First-principles data

1. a free-standing (100) film of 6 cation layers cut from polar orthorhombic (Pca21) HfO2, polar axis c, with 1 HCl taken up on each face per 25 Å² cell: one-shot HSE06 on r2SCAN+rVV10 orbitals and geometries (remark: not checked against measurements; sensitive to the arrangement of H; the k-mesh can miss a band edge) ionisation energy I (mean of top and bottom faces) 8.44 eV, mean electron affinity of the two faces 2.96 eV, computed band-gap energy (counting any surface states) 5.48 eV
2. freestanding ZrO<sub>2</sub> membrane with (001) faces and 6 cation layers, derived from the polar oIII polymorph (Pca2_1), polar axis [001], (1×2) surface cell of 53 Å² with 3 × (OH⁻ adsorbed on the P+ surface, H⁺ on the P− surface): HSE06 on r2SCAN+rVV10 geometries (remark: not checked against measurements; sensitive to the arrangement of H; the k-mesh can miss a band edge) ionization energy (IE) of the surface toward which the polarization points 7.77 eV, ionisation energy I of the surface with negative bound charge 7.20 eV, E<sub>ea</sub> (positively polarised face) 2.52 eV, electron affinity of the negative polar surface 1.94 eV, computed band-gap energy (counting any surface states) 5.26 eV
3. freestanding Hf<sub>0.5</sub>Zr<sub>0.5</sub>O<sub>2</sub> membrane with (101) faces and 8 cation layers, derived from the polar oIII polymorph (Pca2_1), both faces modified, each with 2 × (2 F replacing one O) per 37 Å² cell, Hf and Zr occupying alternate planes, polar along c: r2SCAN+rVV10 (remark: not checked against measurements; it may have no barrier to the lower form; only metastable; the k-mesh can miss a band edge) ionization energy (IE) of the surface toward which the polarization points 7.78 eV, ionisation energy I of the surface with negative bound charge 9.60 eV, E<sub>ea</sub> (positively polarised face) 3.95 eV, electron affinity of the negative polar surface 5.76 eV, computed band-gap energy (counting any surface states) 3.84 eV
4. a free-standing (100) film of 8 cation layers cut from anatase (I41/amd) TiO2, 2×1 cell, with 7 H2O taken up on each face per 72 Å² cell: one-shot HSE06 on r2SCAN+rVV10 orbitals and geometries (remark: this method missed its lab check; some molecules are loosely bound and turn easily; sensitive to the arrangement of H; the k-mesh can miss a band edge) E<sub>vac</sub> − E<sub>VBM</sub>(bulk) averaged over both surfaces 7.32 eV